Ca-substituted ZnO in the layered hexagonal phase, kept flat, with Ca at 8.33% cation-site occupancy, epitaxially strained to the (0001) plane of the wurtzite phase at +1% biaxial strain, single Zn$_{44}$Ca$_4$O$_{48}$ SQS; DFT-LDA (remark: not checked against measurements); cell length a 3.263 Å; lattice constant c 4.742 Å
polar orthorhombic (Pca21) HfO2 with Al on 12.5% of the cation sites and W on 6.25% of the cation sites, stress-free, one quasi-random Hf26Al4W2O64 cell; DFT-LDA (remark: not checked against measurements); cell length a 5.164 Å; unit-cell dimension along the b axis 4.919 Å; lattice constant c 4.960 Å
layered hexagonal (held flat) AlN with Zn on 8.33% of the cation sites and Zr on 8.33% of the cation sites, clamped to the wurtzite phase's (0001) plane at +1% biaxial strain, one quasi-random Al40Zn4Zr4N48 cell; DFT-LDA (remark: not checked against measurements); cell length a 3.178 Å; lattice constant c 4.432 Å
a (110) superlattice of perovskite SrTiO3 and CaTiO3, 2 and 2 cation planes in turn, stress-free, space group P-1, pseudocubic axes a ≤ b; DFT-LDA (remark: not checked against measurements); a-axis length 3.804 Å; length of lattice vector b 3.816 Å; lattice parameter c 3.820 Å; V$_f$.u. 55.46 Å3; ⟨B–X–B⟩ angle (B = octahedral cation, X = bridging anion) 160.1 °; largest departure of a unit-cell angle from 90° 0.3 °
GaN:Sr,Ge (4.17 and 4.17 cat%, respectively), layered hexagonal structure with the layers fixed flat, zero pressure, one Ga$_{44}$Sr$_2$Ge$_2$N$_{48}$ SQS; r2SCAN meta-GGA (remark: not checked against measurements); cell length a 3.341 Å; lattice constant c 4.757 Å
Al$_{0.67}$Sc$_{0.33}$N in the zinc blende structure with zinc occupying 4.17% of the cation sites and oxygen 4.17% of the anion sites, zero pressure, one Al$_{30}$Sc$_{16}$Zn$_2$N$_{46}$O$_2$ SQS; DFT-LDA (remark: not checked against measurements); cell length a 4.500 Å
layered hexagonal (held flat) ZnO with Cd on 8.33% of the cation sites, clamped to the wurtzite phase's (0001) plane at +2% biaxial strain, one quasi-random Zn44Cd4O48 cell; DFT-LDA (remark: not checked against measurements); cell length a 3.282 Å; lattice constant c 4.694 Å
Al$_{0.67}$Sc$_{0.33}$N in the NaCl (B1) structure containing 2.08% calcium and 2.08% silicon on the metal sites, zero pressure, one Al$_{30}$Sc$_{16}$SiCaN$_{48}$ SQS; DFT-LDA (remark: not checked against measurements); cell length a 4.190 Å
sphalerite-structure BeO:Zn (16.7 at.% of cations), zero pressure, one Be$_{40}$Zn$_8$O$_{48}$ SQS; r2SCAN meta-GGA (remark: not checked against measurements); cell length a 3.926 Å
AlN:Be,Zr (16.7 and 16.7 cat%, respectively), layered hexagonal structure with the layers fixed flat, zero pressure, one Al$_{32}$Be$_8$Zr$_8$N$_{48}$ SQS; r2SCAN+rVV10 (remark: not checked against measurements); cell length a 3.309 Å; lattice constant c 4.349 Å
zinc blende AlN co-doped with 25% Be and 25% Hf on the cation sites, zero pressure, one Al$_{24}$Be$_{12}$Hf$_{12}$N$_{48}$ SQS; DFT (PBEsol) (remark: not checked against measurements); cell length a 4.427 Å
wurtzite Zn$_{0.67}$Mg$_{0.33}$O doped with La (4.17% of cation sites), charge-compensated by cation vacancies (2.08% of cation sites), zero pressure, one Zn$_{29}$Mg$_{16}$La$_2$O$_{48}$ SQS; r2SCAN+rVV10 (remark: not checked against measurements); cell length a 3.282 Å; lattice constant c 5.120 Å
vacancy-compensated Sc-doped rocksalt ZnO (Sc on 8.33% and vacancies on 4.17% of all cation sites), zero pressure, one Zn$_{42}$Sc$_4$O$_{48}$ SQS; DFT-LDA; cell length a 4.225 Å
AlN:B,Lu (16.7 and 16.7 cat%, respectively), layered hexagonal structure with the layers fixed flat, zero pressure, one Al$_{32}$B$_8$Lu$_8$N$_{48}$ SQS; r2SCAN+rVV10 (remark: not checked against measurements); cell length a 3.265 Å; lattice constant c 4.637 Å
ZnO:Na,In (4.17 and 4.17 cat%, respectively), layered hexagonal structure with the layers fixed flat, zero pressure, one Zn$_{44}$Na$_2$In$_2$O$_{48}$ SQS; DFT-LDA (remark: not checked against measurements); cell length a 3.402 Å; lattice constant c 4.424 Å
layered hexagonal (held flat) AlN with Li on 4.17% of the cation sites and Si on 8.33% of the cation sites, stress-free, one quasi-random Al42Si4Li2N48 cell; DFT (PBEsol) (remark: not checked against measurements); cell length a 3.294 Å; lattice constant c 4.126 Å
GaN:Mg,Hf (8.33 and 8.33 cat%, respectively), layered hexagonal structure with the layers fixed flat, epitaxially strained to the (0001) plane of the wurtzite phase at -2% biaxial strain, single Ga$_{40}$Mg$_4$Hf$_4$N$_{48}$ SQS; DFT (PBEsol) (remark: not checked against measurements); cell length a 3.169 Å; lattice constant c 5.223 Å
perovskite BaZrO3 with 2 Al for Zr and 1 O vacancy in 8 formula units, lowest arrangement found, stress-free, space group Amm2, pseudocubic axes a ≤ b ≤ c; r2SCAN+rVV10 (remark: not checked against measurements; its symmetry isn't settled); a-axis length 4.105 Å; length of lattice vector b 4.105 Å; lattice parameter c 4.182 Å; V$_f$.u. 70.48 Å3; ⟨B–X–B⟩ angle (B = octahedral cation, X = bridging anion) 175.4 °
GaN in the NaCl (B1) structure containing 8.33% lithium and 8.33% tantalum on the metal sites, zero pressure, one Ga$_{40}$Li$_4$Ta$_4$N$_{48}$ SQS; DFT (PBEsol) (remark: not checked against measurements); cell length a 4.249 Å
zinc blende GaN with Be on 4.17% of the cation sites and Ti on 4.17% of the cation sites, stress-free, one quasi-random Ga44Be2Ti2N48 cell; DFT-LDA (remark: not checked against measurements); cell length a 4.441 Å
perovskite BaZrO$_3$ with 1 Mg and 2 Nb both substituting for Zr per 8 formula units, lowest-energy config. found, stress = 0, SG P4/m, pseudocubic a ≤ b ≤ c; r2SCAN+rVV10 (remark: not checked against measurements; its symmetry isn't settled); a-axis length 4.144 Å; length of lattice vector b 4.161 Å; lattice parameter c 4.161 Å; V$_f$.u. 71.75 Å3; ⟨B–X–B⟩ angle (B = octahedral cation, X = bridging anion) 179.8 °
AlN in the NaCl (B1) structure containing 8.33% beryllium and 8.33% hafnium on the metal sites, zero pressure, one Al$_{40}$Be$_4$Hf$_4$N$_{48}$ SQS; DFT-LDA (remark: not checked against measurements); cell length a 4.062 Å
AlN in the NaCl (B1) structure containing 8.33% beryllium and 8.33% germanium on the metal sites, zero pressure, one Al$_{40}$Be$_4$Ge$_4$N$_{48}$ SQS; r2SCAN meta-GGA (remark: not checked against measurements); cell length a 4.040 Å
GaN:Ca,Nb (8.33 and 4.17 cat%, respectively), layered hexagonal structure with the layers fixed flat, zero pressure, one Ga$_{42}$Ca$_4$Nb$_2$N$_{48}$ SQS; DFT-LDA (remark: not checked against measurements); cell length a 3.351 Å; lattice constant c 4.633 Å